DFT results

Compound, Case, Theory, Remark, Result
clean GaAs(110), "reaction In(CH3)3(g) → In(CH3)2* + CH3* (dissociative adsorption; In(CH3)2 goes to the As atom and CH3 to the Ga atom) at two top atoms that face each other across a trough (bare Ga and bare As), 1.35 nm² cell", r2SCAN+rVV10, -, ZPE shift of the initial-state adsorption energy (before reaction) 0.00 eV; zero-point energy correction to the reaction energy from the separated reactants to the product 0.03 eV
α-quartz SiO2(0001) terminated by geminal silanols at 9.7 per nm², "reaction O-H* + Si2Cl6 → O-Si(SiCl3)Cl2* + HCl (first ligand exchange; SiCl3 = trichlorosilyl), 1.44 nm² surface cell", r2SCAN+rVV10, -, ZPE shift of the initial-state adsorption energy (before reaction) 0.01 eV; ZPE(separated products) − ZPE(separated reactants) -0.12 eV
hydroxylated monoclinic HfO2(001) surface bearing 7.6 bridging OH per nm², "reaction O-H* + Zr(NMe2)4 → O-Zr(NMe2)3* + HNMe2 (first ligand exchange), 1.06 nm² supercell", r2SCAN+rVV10, crowded by its periodic images, ZPE(adsorbed pre-reaction complex) − ZPE(separated reactants) 0.01 eV
hydroxylated hexagonal La2O3(0001) surface with 10.0 OH/nm², "reaction O-H* + Zr(NMe2)4 → O-Zr(NMe2)3* + HNMe2 (first ligand exchange), 1.20 nm² surface cell", r2SCAN+rVV10, -, ZPE shift of the initial-state adsorption energy (before reaction) 0.02 eV; ZPE(separated products) − ZPE(separated reactants) 0.07 eV
"Cu(111) surface, no adsorbates or surface termination groups", "reaction Cu(acac)2 → Cu(acac)* + acac* (dissociative adsorption), 0.88 nm² surface cell", r2SCAN+rVV10, a bond of the adsorbed molecule has already changed, ZPE shift of the initial-state adsorption energy (before reaction) -0.05 eV
H-covered InN(0001) surface, "reaction SiH2(g) + H* → SiH3* (insertion in a surface bond) at a surface In atom, 0.75 ML H coverage, 1.30 nm² surface cell", r2SCAN+rVV10, a structure isn't fully relaxed, ZPE shift of the initial-state adsorption energy (before reaction) 0.14 eV
clean Si(001)-2×1, "reaction Si(SiH3)4(g) → Si(SiH3)3* + SiH3* (dissociative adsorption; the two halves go to facing atoms of two dimer rows) at whichever two nearby dimer atoms give the lowest path (bare Si and bare Si), 2.36 nm² cell", r2SCAN+rVV10, -, ZPE shift of the initial-state adsorption energy (before reaction) -0.02 eV
hexagonal wurtzite ZnO(0001) surface hydroxylated with 5.6 bridge-bonded OH per nm², "reaction O-H* + InCp → O-In* + CpH (first ligand exchange), 1.08 nm² surface cell", r2SCAN+rVV10, a bond of the adsorbed molecule has already changed; the polar slab has an unscreened field, ZPE shift of the initial-state adsorption energy (before reaction) 0.02 eV
clean AlN(11-20), "reaction SiH2Cl2(g) → SiH2Cl* + Cl* (dissociative adsorption; SiH2Cl goes to the N atom and Cl to the Al atom) at two bonded surface atoms (bare Al and bare N), 1.07 nm² cell", r2SCAN+rVV10, -, ZPE(adsorbed pre-reaction complex) − ZPE(separated reactants) 0.04 eV; zero-point correction to the reaction energy from the separated reactants to the product 0.03 eV
germanium (100) surface in the 2×1 reconstruction with one hydrogen atom at each end of every dimer, "etch step (*Ge)2(*GeH)GeH + HBr(g) → (*Ge)(*GeH)GeHBr + *GeH (HBr breaking the Ge-Ge back bond), 1.28 nm² surface cell", r2SCAN+rVV10, -, zero-point energy term in the adsorption energy of the pre-reaction complex 0.03 eV; ZPE correction to the reaction energy (separated reactants → product) 0.06 eV
"β-Si3N4(0001) (NH2: 6.0 nm⁻², NH: 6.0 nm⁻²)", "etch step (*N)2(*NH)Si(CF3) + H2O(g) → (*N)2(*NH)Si(OH) + CHF3(g) (H2O replacing CF3), 1.50 nm² surface cell", r2SCAN+rVV10, -, zero-point energy term in the adsorption energy of the pre-reaction complex 0.1 eV; ΔE_ZPE (separated reactants → separated products) 0.13 eV
"Co(0001) surface, no adsorbates or surface termination groups", "reaction CCTBA → CO* + C11H10Co2O5* (dissociative adsorption), 0.84 nm² surface cell", r2SCAN+rVV10, -, ZPE shift of the initial-state adsorption energy (before reaction) -0.11 eV; zero-point energy correction to the reaction energy from the separated reactants to the product -0.12 eV